We ran r2SCAN on AgIrS$_{2}$ (silver iridium sulfide) (space group No. 13) and found that its distance between the nearest iridium and sulfur atoms is 2.36 Å and its distance between the nearest silver and sulfur atoms is 2.41 Å.
We ran r2SCAN+rVV10 on AgMgGaTe$_{3}$ (silver magnesium gallium telluride) (space group No. 8) and found that its effective hole mass parallel to b is 0.21 m₀, its effective mass of holes at 3° to the c-axis is 1.4 m₀ and its m$_{h}$ at 3° to the (100) plane normal is 12 m₀.